First-principles data

According to r2SCAN with semicore states, an O atom (bonded to 1 In, 1 Ga and 1 Zn at 1.87 to 2.01 Å) in amorphous InGaZnO4 of low density (5.53 g/cm³) (defect-free, quenched sample 4) (remark: such values missed their lab check; a learned potential made the glass) has a NQCC C_Q for ¹⁷O of 5.74 MHz.

At the HSE06 on r2SCAN geometries level, an O atom (bonded to 3 In; 3.83 Å from the defect) at interstitial H (charge -1; as a hydroxyl; nearest metals In at 2.6 Å, Zn at 2.6 Å, In at 2.6 Å, In at 2.6 Å and Zn at 2.7 Å) in amorphous In-Ga-Zn oxide (In:Ga:Zn = 2:1:1) (remark: such values missed their lab check; a learned potential made the glass; it may ionize in a larger cell; metals trap two of the electrons, and in HSE06 such forms are almost never as stable as charge +1) shows a NQCC C_Q for ¹⁷O of 4.67 MHz.